Calculated properties

compound	symmetry	system	method	volume per atom [Å³ per atom]
TiTaGe	Fmmm	-	PET-MAD-S 1.6 (machine-learned potential)	16.4
PtTiS3Te	P3m1	-	rVV10	22.0
AuPt2Mg3	P4/mmm	+0.75% equibiaxial strain in (110)	AM05	16.1
In2ZnS2Se2	P1	at 8 gigapascals	PBEsol+D3	21.1
AlB3P2Sb2	Cmm2	-	DFT-LDA	16.4
CuAu2Pt3	P-3m1	-	HSE	15.4
Cs2SeF2BrCl3	Fmm2	-	PET-MAD-S 1.6 (machine-learned potential)	29.7
MgZnSi2P4	I-4	-	r²SCAN	19.9